Simulation summary

formula & system & functional & remark & result \\
\hline
the reaction Mo(PF3)4* → Mo(PF3)3* + PF3* on Si-terminated hexagonal MoSi2(10-11) & - & optB88-vdW//rev-vdW-DF2 & the same calculation in rev-vdW-DF2 missed its lab check & E_a from the adsorbed reactant 0.56 eV \\
elementary step RuHCl3* + * → RuCl3* + H* on Ru(0001) & - & rev-vdW-DF2 & this method missed its lab check & E_a from the adsorbed reactant 0.46 eV \\
the reaction Ta(CH3)3* → Ta(CH3)2* + CH3* on Si-terminated TaSi2(10-12) & - & RPBE//rev-vdW-DF2 & the surface itself rearranges & E_a from the adsorbed reactant 0.37 eV \\
MoF3* decomposition to MoF2* + F* over Mo/N-terminated β-Mo2N(001) & - & RPBE//rev-vdW-DF2 & - & E_a from the adsorbed reactant 0.54 eV \\
the reaction CH3I* → CH3* + I* on N/Ti-terminated TiN(100) & - & optB88-vdW//rev-vdW-DF2 & the same calculation in rev-vdW-DF2 missed its lab check & E_a from the adsorbed reactant 0.24 eV; energy of the activated complex relative to the reactant in the gas phase -0.38 eV \\
elementary step CH2CH(C)O* + * → CHCH(C)O* + H* on Mo(111) & - & optB88-vdW//rev-vdW-DF2 & the same calculation in rev-vdW-DF2 missed its lab check & E_a from the adsorbed reactant 0.70 eV \\
reaction CH3C(CH2)NC(CH3)NC(CH2)CH3* → CH3C(CH2)NC(CH3)NCCH3* + CH2* on Ni-terminated δ-Ni2Si(100) (axes b < a < c) & - & r²SCAN+rVV10//rev-vdW-DF2 & the same calculation in rev-vdW-DF2 missed its lab check & E_a from the adsorbed reactant 1.64 eV \\
the reaction cyclo[CH(SiI)CHCHCHCH]* → cyclo[CH(Si)CHCHCHCH]* + I* on Ru/Si-terminated CsCl-type RuSi(110) & - & r²SCAN+rVV10//rev-vdW-DF2 & the same calculation in rev-vdW-DF2 missed its lab check; close to its periodic image, so may depend on the cell's size; the barrier may be far too high, as the path may not begin at the reactant's lowest pose; DFT didn't follow the whole path & E_a from the adsorbed reactant 0.46 eV \\
the reaction cyclo[CH(SiH2)CHCHCHCH]* → (Cp)* + SiH2* on Si-terminated C49-TiSi2(021) (axes a < c < b) & - & RPBE//rev-vdW-DF2 & - & E_a from the adsorbed reactant 0.26 eV \\
bond-breaking step that turns adsorbed CH3N(C)CHCH2 into adsorbed CH3N(C)CHCH plus hydrogen adatom on Al/Co-terminated CoAl(110) & - & rev-vdW-DF2 & this method missed its lab check; the program warned about an electronic state & E_a from the adsorbed reactant 0.55 eV \\
SiH3OC(CH3)(CHC(CH3)(O))* → acac* + SiH3* on the Si-terminated NiSi2(111) surface & acac: acetylacetonate & optB88-vdW//rev-vdW-DF2 & the same calculation in rev-vdW-DF2 missed its lab check; a lower, chelated state may have been missed & E_a from the adsorbed reactant 0.95 eV \\
reaction tmm* → CH2C(CH)CH2* + H* on N-terminated ε-TaN(10-11) & tmm: trimethylenemethane & RPBE//rev-vdW-DF2 & - & E_a from the adsorbed reactant 0.95 eV \\
CF3C(O)2CHC(CF3)O* dissociation into CHC(CF3)O* and CF3C(O)O* on Cu(111) & - & r²SCAN+rVV10//rev-vdW-DF2 & the same calculation in rev-vdW-DF2 missed its lab check & E_a from the adsorbed reactant 0.72 eV \\
CH2C(O)CHCCHC* dissociation into CCHCCHCO* and CH2* on Rh(111) & - & rev-vdW-DF2 & this method missed its lab check & E_a from the adsorbed reactant 1.11 eV \\
bond-breaking step that turns adsorbed CH3Cl into adsorbed CH3 plus chlorine adatom on Al/Ni-terminated NiAl(110) & - & rev-vdW-DF2 & this method missed its lab check & E_a from the adsorbed reactant 0.85 eV; energy of the activated complex relative to the reactant in the gas phase 0.52 eV \\
AlH(CH3)Br* → Al(CH3)Br* + H* on the Al-terminated Al3Ta(110) surface & - & rev-vdW-DF2 & this method missed its lab check; the top lies below the separated reactants or products & E_a from the adsorbed reactant 0.45 eV; energy of the activated complex relative to the reactant in the gas phase -1.60 eV \\